AlNa₃As₂ (space group Ibam, #72), neutral aluminum vacancy defect, relative to the pure elements, supercell of 48 atoms; r2SCAN+D3(BJ)-ATM; formation energy E_f: 3.83 eV
Ni₄Y₂GeAs₃ (space group P4̄m2, #115), neutral nickel-on-arsenic antisite defect (4-fold site), relative to the pure elements, supercell of 30 atoms; DFT-PBEsol; formation energy E_f: 0.55 eV
Nb₉Ta₂ (space group C2/m, #12), neutral niobium vacancy defect (site 3 of 5), supercell size: 33 atoms, chemical potential limit: Nb-rich; SevenNet-l3i5 (machine-learned potential); formation energy E_f: 2.76 eV
In5Al2N2P5 (space group Imm2), neutral H interstitial, 28-atom cell, from the pure elements; r2SCAN+D4 (remark: doubtful: it includes the strain energy of another functional's geometry); formation energy E_f: 1.64 eV
TlCuSe (space group P4/nmm), neutral Tl vacancy, 24-atom cell, from the pure elements; MACE-MPA-0 (machine-learned potential) (remark: doubtful: it includes the strain energy of another functional's geometry); formation energy E_f: 0.20 eV
Ga₅In₂P₄As₃ (space group Cm, #8), neutral phosphorus vacancy defect (site 3 of 4), relative to the pure elements, supercell of 28 atoms; vdW-DF3-opt1 (remark: doubtful: it includes the strain energy of another functional's geometry); formation energy E_f: 3.25 eV
Ag₂Pd₅Te (space group I4mm, #107), neutral silver-on-palladium antisite defect (12-fold site), relative to the pure elements, supercell of 32 atoms; hybrid DFT (HSE06) (remark: doubtful: it includes the strain energy of another functional's geometry); formation energy E_f: 0.46 eV
MoNb₂TaS₈ (space group Pmm2, #25), neutral sulfur vacancy defect (site 3 of 4), relative to the pure elements, supercell of 24 atoms; PET-MAD-S 1.6 (machine-learned potential) (remark: doubtful: it includes the strain energy of another functional's geometry); formation energy E_f: 3.20 eV